First-principles data

perovskite SrTiO$_3$ with 4 Sr replaced by Ca in a supercell of 8 formula units (one quasi-random cell, (001) film clamped to the lattice of SrMoO3, space group Pm, pseudocubic axes a ≤ b) was studied in DFT-PBEsol (remark: not checked against measurements; the perovskite cell's tilts and polarity may come from its cation order; for one orientation of the dopants), where its average M–X–M angle between connected octahedra equals 159.3 °.
Within DFT (LDA), the layered Ruddlesden-Popper perovskite Ca$_3$Ti$_2$O$_7$ (fully relaxed, space group Cmc2_1, axes of the ideal Ruddlesden-Popper cell with a ≤ b) (remark: not checked against measurements) is found to have an average M–X–M angle between connected octahedra of 154.8 ° and a maximum deviation of the cell angles from 90° of 0.7 °.